amorphous gallium-zinc oxide (2:1 Ga:Zn), O atom (bonded to 2 Ga and 1 Zn; 2.61 Å from the defect) at an O vacancy holding one H (charge -1; as H on metal; the missing O was bonded to 3 Ga; nearest metals Ga at 1.6 Å, Ga at 1.7 Å, Ga at 2.2 Å, Zn at 3.3 Å and Ga at 3.5 Å) by r2SCAN (remark: not checked against measurements; a learned potential made the glass; metals trap two of the electrons; without the cell's charged background, about 0.2 eV higher per unit of positive charge; with the core hole its sign may differ) => initial-state ΔBE(O 1s) vs. the O mean in the defect-free film -0.41 eV, initial-state chemical shift of the O 1s XPS binding energy from the same atom's defect-free value -0.23 eV
adsorbate-free rutile-type SnO2(110), ordered monolayer of the phosphonic acid C7H9O3P (R-PO(OH)2 → RPO3H* + H*, R = benzyl, H* on a surface anion) by r2SCAN+rVV10 on rev-vdW-DF2 geometries (remark: not checked against measurements; sensitive to the slab's thickness; a small difference, which magnifies errors; at one density or more, not every molecule is bonded to the surface; at one density or more, a proton has passed between the heads, so the equation gives their average form) => grafting energy per additional molecule between grafting densities of 3.11 and 4.66 nm⁻² (negative = favourable) -1.4 eV
SrTiO3(001) (tetragonal, SrO-terminated), starting from the bare surface, with 0.8 O per square nanometre exchanged for 2 Cl apiece, reaction O(surface) + Cl2(g) → 2 Cl(surface) + 1/2 O2(g), 1.21 nm² cell by HSE06//r2SCAN+rVV10 (remark: not checked against measurements) => mean ΔE_rxn from zero up to this coverage -2.90 eV
α-Al2O3 (space group R-3c), vanadium (V, which isn't a vacancy) on Al's site, charge 0, spin 1, about C3 symmetry, nucleus: Al with 6 O at 1.84 to 1.98 Å, 3.24 Å from the atom with the most spin, mean of 3 alike by DD-PBE0 on HSE06 geometries => ²⁷Al quadrupolar coupling constant 2.39 MHz, spin density integrated over the atom's Voronoi cell 0.002 electrons